compound & case & theory & E_vac − E_VBM [eV] \\
\hline
InSe & 2D sheet, uniaxial strain of +1.6% parallel to the shortest primitive vector & vdW-DF-C09 & 5.84 \\